First-principles data

According to DD-PBE0 on HSE06 geometries, Mn substituting for Al in alpha-Al2O3 (charge +1, spin 3/2, about C3 symmetry, nucleus: Mn with 6 O at 1.87 to 1.92 Å, part of the defect and with the most spin) (remark: transition-metal guests' couplings missed their lab check; the orbital term is left out, and may be large) has an isotropic ⁵⁵Mn hyperfine coupling a of -125 MHz and an axial ⁵⁵Mn hyperfine coupling b (A∥ = a + 2b) of 1.19 MHz.
At the DD-PBE0 on HSE06 geometries level, O substituting for N next to Mn substituting for Ga in alpha-GaN (charge +1, spin 2, about Cs symmetry, nucleus: Mn with 3 N at 1.93 to 1.94 Å and 1 O at 2.15 Å, part of the defect and with the most spin) (remark: transition-metal guests' couplings missed their lab check; the orbital term is left out, and may be large) shows an isotropic ⁵⁵Mn hyperfine coupling a of -65.2 MHz and an axial ⁵⁵Mn hyperfine coupling b (A∥ = a + 2b) of 22.4 MHz.